Calculated properties

Mg5HgSSe5 in R3, no. 146
functional: PET-MAD-S 1.6 (machine-learned potential)
bulk modulus B: 48 GPa

MnFe15 in Pm-3m, no. 221
functional: vdW-DF2
average volume per atom: 12.0 Å³ per atom